{"compound": "Eu₂BiS₄(101) slab", "space_group": "Pnma", "system": "outermost layer Bi, subsurface S and Eu", "method": "r2SCAN", "directionally averaged tensile surface stress [N/m]": 0.6}
{"compound": "CaCrOTe₂(100) slab", "space_group": "C2/m", "system": "outermost layer Ca, subsurface OTe", "method": "r2SCAN", "directionally averaged tensile surface stress [N/m]": 0.6}
{"compound": "Sc₅TiN₆(101̄) slab", "space_group": "C2/m", "system": "outermost layer Sc₅TiN₆, subsurface Sc₅TiN₆", "method": "r2SCAN", "directionally averaged tensile surface stress [N/m]": 3.2}
{"compound": "UCoGa₅(112) slab", "space_group": "P4/mmm", "system": "outermost layer 2 Ga, subsurface UCoGa", "method": "r2SCAN", "directionally averaged tensile surface stress [N/m]": 1.2}
{"compound": "K2Ir(NH3)Cl5", "space_group": "Pnma", "system": "(100) surface, ending in H over NH2 (out of NH2Cl), Cl (out of NH2Cl) and IrCl2", "method": "r2SCAN", "directionally averaged tensile surface stress [N/m]": 0.2}
{"compound": "TbGa(001) slab", "space_group": "Cmcm", "system": "outermost layer TbGa, subsurface TbGa", "method": "r2SCAN", "directionally averaged tensile surface stress [N/m]": 0.9}
{"compound": "Cu₅Si(101̄0) slab", "space_group": "P6̄2m", "system": "outermost layer a half-occupied layer of CuSi, subsurface 2 Cu", "method": "r2SCAN", "directionally averaged tensile surface stress [N/m]": 1.7}
{"compound": "β-FeP₄(010) slab", "system": "outermost layer FeP₂, subsurface 2 P", "method": "r2SCAN", "directionally averaged tensile surface stress [N/m]": 0.1}
{"compound": "Ta₂S₃(101̄) slab", "space_group": "P2₁/m", "system": "outermost layer S, subsurface S and S", "method": "r2SCAN", "directionally averaged tensile surface stress [N/m]": 0.6}
{"compound": "tetragonal Heusler Rh₂CoSb(101) slab", "system": "outermost layer a half-occupied layer of Sb, subsurface Rh", "method": "r2SCAN", "directionally averaged tensile surface stress [N/m]": 2.7}
{"compound": "BaScO₃(110) slab", "space_group": "Pm3̄m", "system": "outermost layer a half-occupied layer of O, subsurface BaScO", "method": "r2SCAN", "directionally averaged tensile surface stress [N/m]": -0.1}
{"compound": "Ge₅Se₆(101̄) slab", "space_group": "C2/m", "system": "outermost layer Ge₅Se₆, subsurface Ge₅Se₆", "method": "r2SCAN", "directionally averaged tensile surface stress [N/m]": 0.1}